At the DFT (r2SCAN) level, Ru2InSi [P4/mmm] shows an unscreened plasma energy of the conduction electrons of 5.83 eV, a smallest principal Drude plasma energy ħω_p of 4.90 eV, a lowest bulk plasmon energy of 20.55 eV, a solar energy absorption of an opaque layer of 45 %, a T_vis of a 10 nm film of 27 % and an energy width ΔE of the hyperbolic window of 0.00 eV. At the r2SCAN+U level, InAlVF6 [P312] shows a band gap pressure coefficient of 120 meV/GPa, a calculated ∂E_g/∂(ln V) of -4.73 eV, a calculated derivative of the smallest direct gap with respect to ln V of -4.88 eV, a logarithmic derivative of the magnetic moment with respect to volume of 0.00 and an inverse volume compressibility of 39.4 GPa. At the r2SCAN+U level, Cu6MgOF11 [P1] shows an atomic volume of 11.5 Å^3/atom. According to DFT (r2SCAN), FeCo2InN [P4/mmm] has a shear modulus of 94.4 GPa, a Young's modulus of elasticity of 245 GPa, a Poisson's ratio (μ) of 0.30, a density of 8.80 g/cm^3, an inverse volume compressibility of 203 GPa and a universal anisotropy index A^U of 0.22. According to DFT (r2SCAN), Ca2GeO4 [P21/c] has a ΔE(VB1–VB2) of 0.00 eV. At the r2SCAN+rVV10 level, C20H18Br2O4 [P-1] shows an electron effective mass of 1.40 m₀. At the DFT (r2SCAN) level, CaMgSn2Se4 [P2/m] shows a r²SCAN bandgap excluding SOC of 0.60 eV. At the DFT (r2SCAN) level, Ba2BiScO5 [Cmc2_1] shows an effective electron mass in the a direction of 0.42 m₀, a conduction-band effective mass along b of 2.8 m₀ and a conduction-band effective mass along c of 4.0 m₀. According to DFT (r2SCAN), BaMgSiS4 [P2_1/m] has a compression modulus of 36 GPa. According to DFT (r2SCAN), Y3ThP4 [Cmmm] has an yttrium 4d occupation number per atom of 1.9, a thorium 6d occupation number per atom of 2.6, a thorium 5f occupation number per atom of 0.6, a normalized first moment of the occupied Th 5f projected density of states about E_F of -2.32 eV, a phosphorus 3p occupation number per atom of 3.9 and a normalized first moment of the occupied P 3p projected density of states about E_F of -2.94 eV. At the r2SCAN+rVV10 level, Rb2Li2NpSe4 [C2/m] shows an electron effective mass of 6.70 m₀. According to DFT (r2SCAN), NbCoZn [P-62m] has a Θ_CW of -217 K.